Computed values

formula  case  functional  distance from the Ca atom to its nearest neighbour, O (charge 0) [Å]  displacement of the Ca atom from the lattice site (charge 0) [Å]  distance from the Ca atom to its nearest neighbour, O (charge -2) [Å]  displacement of the Ca atom from the lattice site (charge -2) [Å]
macedonite (O$_3$PbTi)  Ca substituting for Ti (Ca$_\text{Ti}$)  r2SCAN  2.22  0.08  2.19  0.12